First-principles data

An O atom (bonded to 1 In and 2 Ga; 2.56 Å from the defect) at an O vacancy (charge +2; the missing O was bonded to 3 Ga; nearest metals Ga at 2.5 Å, Ga at 2.6 Å, Ga at 2.8 Å, Zn at 3.5 Å and Ga at 3.6 Å) in amorphous In-Ga-Zn-O (In:Ga:Zn = 1:2:1) was studied in LAK on r2SCAN geometries (remark: such values missed their lab check; a learned potential made the glass; includes a lasting rearrangement of the glass), where its electric quadrupole coupling constant C_Q of the O-17 nucleus equals 4.81 MHz. An O atom (bonded to 1 In, 1 Ga and 2 Zn; 3.45 Å from the defect) at an O vacancy holding one H (charge -1; as H on metal; the missing O was bonded to 1 In, 1 Ga and 2 Zn; nearest metals Zn at 1.7 Å, Zn at 1.8 Å, Ga at 1.8 Å, In at 2.6 Å and Zn at 3.3 Å) in amorphous InGaZnO4 cooled from the melt at 270 K/ps was studied in LAK on r2SCAN geometries (remark: such values missed their lab check; a learned potential made the glass; it may ionize in a larger cell; metals trap two of the electrons, and in HSE06 such forms are almost never as stable as charge +1; the sign means little, as η is near 1), where its electric quadrupole coupling constant C_Q of the O-17 nucleus equals -2.84 MHz. An O atom (bonded to 4 Zn; 2.86 Å from the defect) at interstitial H (charge -1; as H on metal; nearest metals Zn at 1.7 Å, Zn at 1.8 Å, In at 2.7 Å, Zn at 2.7 Å and Zn at 2.9 Å) in amorphous InZnO_x (In/Zn = 1/3) was studied in r2SCAN (remark: such values missed their lab check; a learned potential made the glass; usually not the lowest form at this charge; the sign means little, as η is near 1), where its electric quadrupole coupling constant C_Q of the O-17 nucleus equals -2.21 MHz and its EFG asymmetry parameter η equals 0.99. Within LAK on r2SCAN geometries, an O atom (bonded to 1 In and 2 Ga; 3.08 Å from the defect) at an O vacancy (charge +2; the missing O was bonded to 1 In and 2 Ga; nearest metals Ga at 1.7 Å, Ga at 1.9 Å, In at 2.2 Å, In at 3.2 Å and Ga at 3.5 Å) in amorphous In-Ga oxide (In:Ga = 1:2) (remark: such values missed their lab check; a learned potential made the glass) is found to have an electric quadrupole coupling constant C_Q of the O-17 nucleus of 4.74 MHz. An O atom (bonded to 3 In and 1 Zn; 3.78 Å from the defect) at an O vacancy holding one H (charge +1; as H on metal; the missing O was bonded to 3 In and 1 Zn; nearest metals Zn at 1.6 Å, In at 2.1 Å, In at 2.6 Å, Zn at 3.0 Å and In at 3.0 Å) in amorphous In-Ga-Zn-O (In:Ga:Zn = 5:1:3) was studied in LAK on r2SCAN geometries (remark: such values missed their lab check; a learned potential made the glass), where its electric quadrupole coupling constant C_Q of the O-17 nucleus equals -1.16 MHz. An O atom (bonded to 1 Ga and 3 Zn; to 1 Ga and 2 Zn without the defect; 3.43 Å from the defect) at an O vacancy (charge +2; the missing O was bonded to 1 In, 1 Ga and 1 Zn; nearest metals Zn at 2.4 Å, In at 2.5 Å, Ga at 2.8 Å, Zn at 3.1 Å and Zn at 3.3 Å) in amorphous In-Ga-Zn oxide (In:Ga:Zn = 1:3:2) was studied in LAK on r2SCAN geometries (remark: such values missed their lab check; a learned potential made the glass), where its electric quadrupole coupling constant C_Q of the O-17 nucleus equals -2.46 MHz. Within r2SCAN, an O atom (bonded to 2 In and 2 Zn at 2.06 to 2.41 Å) in amorphous In-Zn oxide (In:Zn = 1:1) (defect-free, quenched sample 1) (remark: such values missed their lab check; a learned potential made the glass) is found to have an electric quadrupole coupling constant C_Q of the O-17 nucleus of -1.41 MHz and an EFG asymmetry parameter η of 0.39. Within HSE06 on r2SCAN geometries, an O atom (bonded to 2 In and 2 Zn; 3.03 Å from the defect) at an O vacancy holding one H (charge +1; as H on metal; the missing O was bonded to 1 In, 1 Ga and 2 Zn; nearest metals Zn at 1.9 Å, Zn at 2.0 Å, Ga at 2.9 Å, Ga at 3.0 Å and In at 3.7 Å) in amorphous In-Ga-Zn-O (In:Ga:Zn = 4:2:3) (remark: such values missed their lab check; a learned potential made the glass; includes a lasting rearrangement of the glass) is found to have an electric quadrupole coupling constant C_Q of the O-17 nucleus of 2.84 MHz.